We ran r²SCAN on a ZnCu7Ni4(0001) slab (space group P6_3) and found that its non-dissociative H2 adsorption energy with the r2SCAN functional is -0.49 eV. We ran r²SCAN on the (021) surface of ZrGe2 (space group Cmcm) and found that its non-dissociative H2 adsorption energy with the r2SCAN functional is -0.11 eV. We ran r²SCAN on an Ir3BaO6(001) slab (space group C2/m) and found that its non-dissociative H2 adsorption energy with the r2SCAN functional is -0.17 eV. When a Heusler Ga2IrLi(111) slab is calculated with r²SCAN, the non-dissociative H2 adsorption energy with the r2SCAN functional is -0.09 eV. We ran r²SCAN on the (001) surface of Sc4TeS4 (space group I4/m) and found that its non-dissociative H2 adsorption energy with the r2SCAN functional is -0.17 eV. When a scandium digermanide(111) slab (space group Cmcm) is calculated with r²SCAN, the non-dissociative H2 adsorption energy with the r2SCAN functional is -0.19 eV. We ran r²SCAN on a Ga10ZnPdTi4(111) slab (space group Immm) and found that its non-dissociative H2 adsorption energy with the r2SCAN functional is -0.46 eV.